Simulation summary

compound, symmetry, functional, result
Sc2GeAs, Cmcm, r2SCAN, imaginary part of the dielectric constant due to interband transitions at 0.5 eV 20; imaginary part of the dielectric constant due to interband transitions at 0.75 eV 18; imaginary part of the dielectric constant due to interband transitions at 1 eV 16; imaginary part of the dielectric constant due to interband transitions at 1.25 eV 15; imaginary part of the dielectric constant due to interband transitions at 1.5 eV 16; imaginary part of the dielectric constant due to interband transitions at 2 eV 13
Y-Sc-In compound Y2ScIn, P4/mmm, r2SCAN, imaginary part of the dielectric constant due to interband transitions at 3 eV 7.6; imaginary part of the dielectric constant due to interband transitions at 5 eV 6.8
Pd3AuBi, P21/m, r2SCAN, imaginary part of the dielectric constant due to interband transitions at 3 eV 12; imaginary part of the dielectric constant due to interband transitions at 5 eV 6.2
U2N2Se, P-3m1, r2SCAN, imaginary part of the dielectric constant due to interband transitions at 0.5 eV 18; imaginary part of the dielectric constant due to interband transitions at 0.75 eV 13; imaginary part of the dielectric constant due to interband transitions at 1 eV 12; imaginary part of the dielectric constant due to interband transitions at 1.25 eV 8.5; imaginary part of the dielectric constant due to interband transitions at 1.5 eV 5.9; imaginary part of the dielectric constant due to interband transitions at 2 eV 6.5